DFT results

Pca21-phase ZrO<sub>2</sub> doped with 6.25% Gd and 3.12% Ce (cation-site basis) and containing 1.56% compensating O vacancies (O-site basis), stress-free, one quasi-random Zr29Gd2CeO63 cell, single domain, axis 1 the long one and 3 along the polarization as counted from fluorite; DFT-PBEsol (remark: not checked against measurements); C44: 73 GPa; C55: 70 GPa; C66: 100 GPa
Gd- and Ta-codoped o-ZrO<sub>2</sub> (Pca2₁), Gd at 6.25% and Ta at 6.25% of the cation sublattice, stress-free, one quasi-random Zr28Gd2Ta2O64 cell, single domain, axis 1 the long one and 3 along the polarization as counted from fluorite; DFT-PBEsol (remark: not checked against measurements); C44: 79 GPa; C55: 81 GPa; C66: 117 GPa
samarium-doped Hf<sub>0.5</sub>Zr<sub>0.5</sub>O<sub>2</sub> in the polar Pca2_1 phase, Sm on 12.5% of cation sites with compensating V_O on 3.12% of O sites, stress-free, one quasi-random Hf14Zr14Sm4O62 cell, single domain, axis 1 the long one and 3 along the polarization as counted from fluorite; r2SCAN+rVV10 (remark: not checked against measurements; the polar phase is strongly distorted); C44: 69 GPa; C55: 66 GPa; C66: 81 GPa
Pca21-phase ZrO<sub>2</sub> doped with 6.25% Al and 6.25% Ga (cation-site basis) and containing 3.12% compensating O vacancies (O-site basis), stress-free, one quasi-random Zr28Al2Ga2O62 cell, single domain, axis 1 the long one and 3 along the polarization as counted from fluorite; DFT (LDA) (remark: not checked against measurements; the polar phase is strongly distorted); C44: 60 GPa; C55: 46 GPa; C66: 60 GPa
scandium-doped HfO<sub>2</sub> in the polar Pca2_1 phase, Sc on 6.25% of cation sites with compensating V_O on 1.56% of O sites, (111) film at +3% biaxial strain, one quasi-random Hf30Sc2O63 cell, single domain, axis 1 the long one and 3 along the polarization as counted from fluorite; DFT (LDA) (remark: not checked against measurements); C44: 75 GPa; C55: 53 GPa; C66: 95 GPa
magnesium-doped HfO<sub>2</sub> in the polar Pca2_1 phase, Mg on 6.25% of cation sites with compensating V_O on 3.12% of O sites, (111) film at 0% biaxial strain, one quasi-random Hf30Mg2O62 cell, single domain, axis 1 the long one and 3 along the polarization as counted from fluorite; DFT-r2SCAN (remark: not checked against measurements); C44: 81 GPa; C55: 80 GPa; C66: 109 GPa
dysprosium-doped ZrO<sub>2</sub> in the polar Pca2_1 phase, Dy on 18.8% of cation sites with compensating V_O on 4.69% of O sites, stress-free, one quasi-random Zr26Dy6O61 cell, single domain, axis 1 the long one and 3 along the polarization as counted from fluorite; DFT-PBEsol (remark: not checked against measurements; the polar phase is strongly distorted; a more distorted form of the stress-free polar phase is lower); C44: 60 GPa; C55: 53 GPa; C66: 70 GPa
lanthanum-doped Hf<sub>0.5</sub>Zr<sub>0.5</sub>O<sub>2</sub> in the polar Pca2_1 phase, La on 18.8% of cation sites with compensating V_O on 4.69% of O sites, stress-free, one quasi-random Hf13Zr13La6O61 cell, single domain, axis 1 the long one and 3 along the polarization as counted from fluorite; DFT-PBEsol (remark: not checked against measurements); C44: 69 GPa; C55: 61 GPa; C66: 77 GPa
polar o-ZrO<sub>2</sub> with 6.25% of the cations replaced by Ge, (111) film at 0% biaxial strain, one quasi-random Zr30Ge2O64 cell, single domain, axis 1 the long one and 3 along the polarization as counted from fluorite; DFT (LDA) (remark: not checked against measurements); C44: 81 GPa; C55: 76 GPa; C66: 113 GPa
Sc- and Nb-codoped o-ZrO<sub>2</sub> (Pca2₁), Sc at 12.5% and Nb at 12.5% of the cation sublattice, stress-free, one quasi-random Zr24Sc4Nb4O64 cell, single domain, axis 1 the long one and 3 along the polarization as counted from fluorite; DFT-HSE06 (remark: not checked against measurements); C44: 85 GPa; C55: 72 GPa; C66: 113 GPa
Y- and Ta-codoped o-Hf<sub>0.5</sub>Zr<sub>0.5</sub>O<sub>2</sub> (Pca2₁), Y at 6.25% and Ta at 6.25% of the cation sublattice, (001) film at 0% biaxial strain, one quasi-random Hf14Zr14Y2Ta2O64 cell, single domain, axis 1 the long one and 3 along the polarization as counted from fluorite; DFT-r2SCAN (remark: not checked against measurements); C44: 88 GPa; C55: 84 GPa; C66: 124 GPa
polar orthorhombic (Pca21) Hf0.5Zr0.5O2 with La on 3.12% of the cation sites, Y on 3.12% of the cation sites and compensating vacancies on 1.56% of the O sites, stress-free, one quasi-random Hf15Zr15LaYO63 cell, single domain, axis 1 the long one and 3 along the polarization as counted from fluorite; DFT-PBEsol (remark: not checked against measurements); C44: 82 GPa; C55: 80 GPa; C66: 112 GPa